compound; symmetry; method; result; lab value
Ga1 Mo1 O4; C2/m, no. 12; r2SCAN, of the electrons alone; "optical birefringence 0.673; RI 2.586"; -
As2 Se4 Sn1; R-3m, no. 166; r2SCAN, of the electrons alone, at long wavelengths; "optical birefringence 1.492; RI 5.660"; -
As1 P1 S3; P1, no. 1; r2SCAN, of the electrons alone; "optical birefringence 0.673; RI 2.473"; -
ThCN; C2/m; r2SCAN, of the electrons alone; "optical birefringence 0.134; RI 2.572"; -
Cs2NaInF6; Fm-3m; r2SCAN, of the electrons alone, at long wavelengths; "optical birefringence 0.000; RI 1.514"; -
C2 Cd1 O4; P21/c, no. 14; r2SCAN, of the electrons alone, at long wavelengths; "optical birefringence 0.248; RI 1.739"; -
Cl3 Ga1 Te1 Zn1; C2/m, no. 12; r2SCAN, of the electrons alone, at long wavelengths; "optical birefringence 0.313; RI 1.989"; -
Au1 P1 Si1; P63mc, no. 186; r2SCAN, of the electrons alone, at long wavelengths; "optical birefringence 0.074; RI 3.539"; -
As2 Na2 Ti1; Ibam, no. 72; r2SCAN, of the electrons alone, at long wavelengths; "optical birefringence 1.513; RI 3.007"; -
Tl2I3Br; C2/m; r2SCAN, of the electrons alone, at long wavelengths; "optical birefringence 0.926; RI 2.565"; -
Ag1 Li2 Sb1; F-43m, no. 216; r2SCAN, of the electrons alone, at long wavelengths; "optical birefringence 0.000; RI 3.905"; -
O3 Rb2 Sn2; R-3m, no. 166; HSE06, of the electrons alone, at long wavelengths; "optical birefringence 0.123; RI 2.040"; -
Cl1 O4 V1; P1, no. 1; r2SCAN, of the electrons alone, at long wavelengths; "optical birefringence 0.480; RI 2.145"; -
KNaTe; Pnma; r2SCAN, of the electrons alone, at long wavelengths; "optical birefringence 0.010; RI 2.000"; -
K1 O8 P2 Sb1; R-3, no. 148; r2SCAN, of the electrons alone, at long wavelengths; "optical birefringence 0.015; RI 1.648"; -
TbAsO4; I41/amd; PBEsol, of the electrons alone, at long wavelengths; "optical birefringence 0.129; RI 1.907"; -
KCuHfS3; Cmcm; r2SCAN, of the electrons alone, at long wavelengths; optical birefringence 0.749; -
F1 O2 Ta1; Pmma, no. 51; HSE06, of the electrons alone, at long wavelengths; "optical birefringence 0.332; RI 1.885"; -
YAgCdP2; P3m1; r2SCAN, of the electrons alone, at long wavelengths; "optical birefringence 0.072; RI 3.700"; -
Ge1 Hg1 Te4 Tl2; I-42m, no. 121; r2SCAN, of the electrons alone, at long wavelengths; "optical birefringence 0.190; RI 3.760"; -
beta-PbO; Pbcm; r2SCAN, of the electrons alone, at long wavelengths; "optical birefringence 0.173; RI 2.490"; size of the birefringence = 0.2 (massicot), refractive index = 2.61 (massicot, at 589 nm)
Si2O3; R-3c; HSE06, of the electrons alone, at long wavelengths; "optical birefringence 0.035; RI 1.600"; Si2O3 (phase not stated): refractive index = 1.55 (film, at 1000 nm)
I1 O3 Rb1; R3m, no. 160; r2SCAN, of the electrons alone, at long wavelengths; "optical birefringence 0.142; RI 1.869"; -
Cs2 Hf2 K1 S10 Sc3; Cm, no. 8; r2SCAN, of the electrons alone, at long wavelengths; "optical birefringence 0.495; RI 2.258"; -
O13 S4 Sr1; C2/c, no. 15; r2SCAN, of the electrons alone, at long wavelengths; "optical birefringence 0.061; RI 1.532"; -
KNb(BO3)2; R-3c; r2SCAN, of the electrons alone, at long wavelengths; "optical birefringence 0.318; RI 1.860"; -
Br2 O2 W1; Cc, no. 9; r2SCAN, of the electrons alone, at long wavelengths; "optical birefringence 0.161; RI 2.295"; -
ordered LuW0.5Mo0.5N3; Pc, no. 7; r2SCAN, of the electrons alone, at long wavelengths; "optical birefringence 0.186; RI 3.464"; -
I2 Sr1; Pnma, no. 62; r2SCAN, of the electrons alone; "optical birefringence 0.032; RI 1.894"; I2 Sr1 (Pbca): refractive index = 2.05 (at 435 nm, Eu-doped)
nadorite (PbSbO2Cl); -; HSE06, of the electrons alone, at long wavelengths; "optical birefringence 0.105; RI 2.220"; refractive index = 2.35 (nadorite, at 589 nm)
Be2 C6 N6 Os1; P1, no. 1; r2SCAN, of the electrons alone, at long wavelengths; "optical birefringence 0.243; RI 1.894"; -
Bi1 Cl3 Cs2 F2; Cmcm, no. 63; r2SCAN, of the electrons alone, at long wavelengths; "optical birefringence 0.215; RI 1.740"; -